We ran SevenNet-0+D3(BJ) (machine-learned potential) on a (110) slab of orthorhombic TiCs₂Cl₄Br₂ (Imm2) (12.0 Å thick film) and found that its E_surf is 0.14 J m⁻².
When rhombohedral ZrSiC₂ (R3m) is calculated with PET-OMAD-S (machine-learned potential) (remark: doubtful: the cell is unstable against strain in DFT), the Voigt–Reuss–Hill shear modulus is 54.58 GPa, the VRH Young's modulus is 147.0 GPa, the elastic stiffness constant C11 is 271.7 GPa, the elastic stiffness constant C12 is 86.58 GPa, the elastic stiffness constant C13 is 102.2 GPa and the elastic stiffness constant C33 is 322.1 GPa.